At the r2SCAN meta-GGA level, the (100) face of melilite-type La₂Si₃N₄O₃ (7.8 Å film) (remark: doubtful: it includes the strain energy of another functional's geometry) shows a γ_surf of 2.32 J/m². At the DFT (PBE) level, the (110) surface of PtCuAl4 (Cmme) (8.9 Å film) shows a γ_surf of 1.10 J/m². According to DFT (PBEsol), the (101̄0) face of titanium cobalt silicide TiCoSi (P6̄2m, #189) (15.5 Å film) has a γ_surf of 3.11 J/m². At the revTPSS level, the (100) face of marcasite-type RuSb₂ (6.0 Å film) (remark: doubtful: it includes the strain energy of another functional's geometry) shows a γ_surf of 1.89 J/m². According to DFT (PBEsol), the (001) face of lithium fluoride LiF (Fm3̄m, #225) (10.0 Å film) has a γ_surf of 0.35 J/m². Measurements on LiF (Fm-3m) find a surface energy of 0.34 J/m² (single crystal, solid-vapour). According to MACE-MPA-0 (machine-learned potential), the (10-10) surface of CrMnTe2 (P-3m1) (7.1 Å film) has a γ_surf of 0.31 J/m². According to DFT-LDA, the (001) surface of rock-salt HfN (Fm-3m) (11.2 Å film) (remark: doubtful: it includes the strain energy of another functional's geometry) has a γ_surf of 1.94 J/m². At the EAM (force field) level, the (111) surface of L12 Pd3Au (Pm-3m) (9.1 Å film) shows a γ_surf of 1.36 J/m². According to DFT (PBEsol), the (001) face of TiO₂(B) (C2/m, #12) (18.8 Å film) has a γ_surf of 0.55 J/m². As measured, TiO2 (rutile, P42/mnm) has a mean surface energy of 2.2 J/m² (surface enthalpy). At the DFT (PBE) level, the (10-10) surface of RuCu2Al6 (P-3m1) (7.1 Å film) shows a γ_surf of 1.42 J/m². According to MACE-MPA-0 (machine-learned potential), the (100) face of ordered Ga₀.₂Al₀.₈As (Imm2, #44) (8.1 Å film) has a γ_surf of 0.63 J/m². According to MEAM (force field), the (001) face of Pt-Ni compound Pt₂Ni₃ (C2/m, #12) (4.1 Å film) has a γ_surf of 2.01 J/m². At the WC level, the (001) face of Ti₃CN₂ (Immm, #71) (13.5 Å film) (remark: doubtful: it includes the strain energy of another functional's geometry) shows a γ_surf of 3.03 J/m². According to MACE-MPA-0 (machine-learned potential), the (001) surface of rutile GeO2 (P42/mnm) (5.8 Å film) has a γ_surf of 0.89 J/m². At the PET-OMat-S (machine-learned potential) level, the (110) face of Co-Pt-Al compound CoPtAl₂ (P4/mmm, #123) (8.5 Å film) shows a γ_surf of 1.33 J/m². At the DFT (PBE) level, the (10-10) surface of Mg2CdO3 (P-3m1) (8.1 Å film) shows a γ_surf of 2.13 J/m². At the PET-OMAD-S (machine-learned potential) level, the (100) face of ordered Pd₂Ge₀.₅Si₀.₅ (C2/m, #12) (6.6 Å film) (remark: doubtful) shows a γ_surf of 1.16 J/m². At the SevenNet-0 (machine-learned potential) level, the (010) face of iron niobium oxide FeNbO₄ (Cmmm, #65) (10.1 Å film) (remark: not the ground state) shows a γ_surf of 0.38 J/m². At the DFT (PBE) level, the (112̄0) face of ordered In₀.₈Al₀.₂P₀.₈As₀.₂ (R3m, #160) (8.3 Å film) (remark: doubtful: it includes the strain energy of another functional's geometry) shows a γ_surf of 0.55 J/m². At the DFT (PBEsol) level, the (101̄0) face of lithium silver fluoride LiAgF₂ (R3̄m, #166) (4.3 Å film) shows a γ_surf of 0.72 J/m². According to r2SCAN meta-GGA, the (101̄0) face of aluminum indium antimonide Al₅InSb₆ (P31m, #157) (6.5 Å film) (remark: doubtful: it includes the strain energy of another functional's geometry) has a γ_surf of 0.59 J/m². According to DFT (PBEsol), the (112̄0) face of ordered Ta₀.₅Nb₀.₅C (P6̄m2, #187) (7.4 Å film) has a γ_surf of 2.52 J/m². According to vdW-DF-cx, the (001) face of Pd-Ni compound PdNi₅ (P2/m, #10) (18.3 Å film) (remark: doubtful: it includes the strain energy of another functional's geometry) has a γ_surf of 2.75 J/m². At the DFT-LDA level, the (010) face of shcherbinaite (V₂O₅) (5.8 Å film) shows a γ_surf of 0.92 J/m². According to DFT-LDA, the (010) face of W-Re compound W₃Re (Immm, #71) (8.9 Å film) (remark: doubtful: it includes the strain energy of another functional's geometry) has a γ_surf of 3.59 J/m². At the PBE+D4 level, the (001) face of BiSeCl (Pnma, #62) (7.5 Å film) (remark: doubtful: it includes the strain energy of another functional's geometry) shows a γ_surf of 0.21 J/m². At the DFT (PBEsol) level, the (010) surface of V2HfTa2C5 (Immm) (8.8 Å film) shows a γ_surf of 1.57 J/m². At the rigid-ion Morse (force field) level, the (010) face of ordered Ge₀.₅Si₀.₅O₂ (Pc, #7) (7.1 Å film) (remark: doubtful) shows a γ_surf of 2.01 J/m². According to PET-OMat-S (machine-learned potential), the (101) face of zirconium silicide Zr₂Si (I4/mcm, #140) (4.1 Å film) has a γ_surf of 1.86 J/m². According to DFT (PBE), the (100) face of tetragonal BaNi₂As₂ (I4/mmm, #139) (12.2 Å film) (remark: doubtful: it includes the strain energy of another functional's geometry) has a γ_surf of 0.65 J/m². At the PET-OMat-S (machine-learned potential) level, the (010) face of PtNiGeSi (P2₁/m, #11) (5.3 Å film) shows a γ_surf of 1.29 J/m². According to DFT-LDA, the (101̄0) face of NiAs-type MgTe (P6₃/mmc, #194) (10.9 Å film) has a γ_surf of 0.60 J/m².